Simulation summary

With r2SCAN+rVV10//rev-vdW-DF2, we obtain for the reaction Rh(Me-amd)(CO)2* → Rh(Me-amd)(CO)* + CO* on Rh(111) precovered with 5.1 C2H5 per nm² (1.57 nm² cell, Me-amd: N,N'-dimethylacetamidinate) (remark: the same calculation in rev-vdW-DF2 missed its lab check on clean surfaces' barriers; any barrier to entering the layer is left out; the slab's lower magnetic state isn't used) an energy of the transition state relative to the gas-phase reactant of -2.08 eV. With DFT-PBEsol, we obtain for diffusion of the pair of substitutional Mn and a vacancy on Al sites along the Σ5 (310)[001] symmetric tilt grain boundary in L12 Al3Sc (remark: not checked against measurements) a migration barrier (along [001]) of 2.15 eV, a migration barrier (along [1-30]) of 3.53 eV, a migration barrier in the easiest direction minus the bulk's of 0.96 eV and a migration barrier in the easiest direction minus the bulk's, plus the segregation energy of -1.47 eV. With r2SCAN molecular dynamics, we obtain for the recoil ejection of Cl from the surface of initially clean asymmetric-dimer Si(100)-p(2×2) with HCl added to a coverage of 6.8 × 10¹⁴ cm⁻² (kick along the outward normal to the Cl atom, which has 1 Cl-Si bond to the surface and is outermost, 1.18 nm² cell at 0 K, one trajectory after a recoil of 4.811 eV, the departing fragment being the kicked atoms with any ligands that hung on them, less any that have broken away) a kinetic energy of the departing fragment along the normal (at 10.19 fs) of 4.25 eV, a kinetic energy of the departing fragment along the normal (at 22.07 fs) of 3.05 eV, a kinetic energy of the departing fragment along the normal (at 35.23 fs) of 1.83 eV, a kinetic energy of the departing fragment along the normal (at 57.23 fs) of 0.43 eV, a kinetic energy of the departing fragment along the normal (at 116.63 fs) of 0.13 eV and a kinetic energy of the departing fragment along the normal (at 233.23 fs) of 0.07 eV. Calculations on the surface reaction SiH2OH_ads → SiH2_ads + OH_ads on Mo5Si3(110), Si termination with optB88-vdW//rev-vdW-DF2 (remark: the same calculation in rev-vdW-DF2 missed its lab check) yield an activation barrier from the adsorbed reactant of 0.85 eV. With r2SCAN+rVV10//rev-vdW-DF2, we obtain for the reaction Al(C2H5)(Cp)* → Al(C2H5)* + (Cp)* on Al/Cu-terminated η2-CuAl(001) (axes b < c < a) (remark: the same calculation in rev-vdW-DF2 missed its lab check) an activation barrier from the adsorbed reactant of 0.09 eV. Calculations on interfacial Zr in the Rh(111)/SiO2(0001) coincidence interface (crystalline SiO2, α-quartz structure, O-terminated) (most stable interstitial site, 0.81 nm² per solute atom, 13:4 coincidence of surface unit cells, 13.9° in-plane rotation, strain in SiO2 of -1.5% and -1.5%) with DFT (r2SCAN) (remark: not checked against measurements; an idealized interface, with no sites tried inside the SiO2) yield a segregation energy from a substitutional site in bulk Rh (negative if bound) of -2.68 eV. Calculations on a surface O atom (bonded to Hf, and to C of the adsorbate; 0.5 Å above the adsorbate-free surface's top heavy atom) beside reacted CF2 (split into CF (on Hf and O) and F (on Hf)) on clean monoclinic HfO2(-111) surface (areal coverage of 0.76 per square nanometer) with r2SCAN ΔSCF on r2SCAN+rVV10 geometries (remark: its lab check passed, but had no case like this; other products may be lower) yield a core-level O 1s binding energy (from the vacuum level of the adsorbate-free surface, calibrated to one measured line) of 537.97 eV, a core-level O 1s binding-energy shift (relative to the substrate's own line) of 2.49 eV, an initial-state part of the O 1s shift (relative to the substrate's own line) of 1.41 eV and a final-state (screening) part of the O 1s shift (relative to the substrate's own line) of 1.08 eV. With LAK on r2SCAN geometries, we obtain for an O atom (bonded to 1 Ga and 3 Zn at 1.87 to 2.09 Å) in amorphous GaZnO_x (Ga/Zn = 1/5) (quenched structure 6, no defects) (remark: such values missed their lab check; a learned potential made the glass; the sign means little, as η is near 1) a quadrupole coupling C_Q of ¹⁷O of -2.98 MHz.